An In<sub>Ge</sub> center (site 5 of 8) in Sn<sub>3</sub>Ge<sub>8</sub>Si<sub>3</sub> (Cm) (1-in-16 replacement) was studied in PET-MAD-S 1.6 (machine-learned potential), where its substitution energy equals 0.2 eV.
Within HSE, the (100) surface of YTaAl (P4/nmm) (d<sub>slab</sub> = 6.1 Å) is found to have a work function of 3.4 eV.
Within HSE, a F<sub>O</sub> center in a sheet of H<sub>2</sub>P<sub>2</sub>ZrO<sub>6</sub> (1-in-18 replacement) (remark: doubtful) is found to have an ionization energy of 2.3 eV.
The (11-20) surface of In<sub>3</sub>GaP<sub>2</sub>Sb<sub>2</sub> (R3m) (d<sub>slab</sub> = 8.6 Å) was studied in r2SCAN+D3(BJ)-ATM, where its calculated band gap equals 1.3 eV.
TiPt<sub>3</sub>S<sub>3</sub>Se<sub>5</sub> (Cm) was studied in r2SCAN+D3(BJ), where its formation energy equals -0.7 eV/atom.
Fe substituting for Zn in Ba2ZnO3 (C2/c) (1 in 4) was studied in GGA-PBEsol, where its substitution energy equals 1.2 eV.
La4Pd4Zn3Sn (Pm) was studied in HSE, where its density of states within about 0.4 eV of the Fermi level equals 0.417 states/eV per atom and its energy of mixing from LaPdZn and LaPdSn in the Pnma structure equals 1.921 meV/atom.
Within vdW-DF-C09, a (010)-oriented surface of lanthanum zinc iridium oxide (La2ZnIrO6) (P2_1/c, #14) (5.7 Å film) (remark: doubtful: it includes the strain energy of another functional's geometry) is found to have a surface energy of 1.7 J/m2.
Within DFT-LDA, an Au<sub>Ca</sub> (q = 0) center in CaAuAl (P31m) (pure-element reservoirs, 27-atom supercell) (remark: doubtful: it includes the strain energy of another functional's geometry) is found to have a formation energy of 1.7 eV.
As measured, undoped Ca2SnO4 (Pbam) has a band gap of 5.05 eV. V substituting for Ca in Ca2SnO4 (Pbam) (1 in 8) was studied in GGA-PBEsol, where its calculated widest gap near the Fermi level equals 2.664 eV and its calculated gap between filled and empty levels equals 0.000 eV.
PtNi2Si3 (R3m) was studied in SevenNet-l3i5 (machine-learned potential), where its formation energy equals -0.4 eV/atom.
Cs<sub>2</sub>Al<sub>2</sub>P<sub>2</sub>S (C2/m) was studied in TM (remark: doubtful: it includes the strain energy of another functional's geometry), where its formation energy equals -0.8 eV/atom.
MnFe<sub>4</sub>Pt<sub>3</sub>Ni<sub>2</sub> (C2/m) was studied in AM05, where its density of states within about 0.4 eV of the Fermi level equals 0.904 states/eV per atom, its spin polarisation near the Fermi level equals -35.85 % and its largest spin moment on one atom equals 3.274 μB.
Within PET-MAD-S 1.6 (machine-learned potential), In substituting for Ge in Pt3Ge2Si2 (P-1) (1 in 10) is found to have a substitution energy of 0.2 eV.
Within DFT-LDA, a V<sub>P</sub> (q = 0) center (next to 1 Ga and 3 In) in In<sub>5</sub>GaP<sub>6</sub> (C222) (supercell size: 24 atoms) (remark: doubtful) is found to have a net spin moment of the cell of 0.364 μB and a largest spin moment on one atom of 0.080 μB.
The (001) surface of tetragonal KBH<sub>4</sub> (d<sub>slab</sub> = 9.8 Å) was studied in TASK (remark: doubtful), where its calculated band gap equals 7.2 eV.
Within DFT-LDA, an In<sub>Mg</sub> center in Mg<sub>3</sub>RhPd<sub>2</sub>Ga<sub>3</sub> (P-62m) (1-in-9 replacement) is found to have a density of states within about 0.4 eV of the Fermi level of 0.402 states/eV per atom.
Na<sub>2</sub>CdBr<sub>4</sub> (Cmmm) was studied in BEEF-vdW, where its calculated widest gap near the Fermi level equals 3.241 eV and its calculated gap between filled and empty levels equals 3.241 eV.
Pu2Ir3Rh3B4 (P6/mmm) was studied in GGA-PBEsol, where its lattice constant a equals 5.586 Å and its lattice constant c equals 11.56 Å.
A neutral Hf-on-Cu antisite in Hf4CuZn3 (P4/mmm) (32-atom cell, from the pure elements) was studied in HSE (remark: doubtful: it includes the strain energy of another functional's geometry), where its formation energy equals 1.6 eV.
Ti<sub>12</sub>SnPb<sub>3</sub> (Imm2) was studied in PET-MAD-S 1.6 (machine-learned potential), where its volume equals 19 Å³/atom.
Within r2SCAN+rVV10, the (010) surface of CoPS (P21/c) (8.0 Å film) is found to have an ionization energy of 5.1 eV.
NbSe2Br2 (C2/m) was studied in DD-RSH-CAM, where its calculated widest gap near the Fermi level equals 2.158 eV and its calculated gap between filled and empty levels equals 2.158 eV.
Within PET-OMAD-S (machine-learned potential), an In-for-Si substitution (In_{Si}) in BeAg2SiS4 (I-4, #82) (1 in 5) is found to have a substitution energy of 1.0 eV.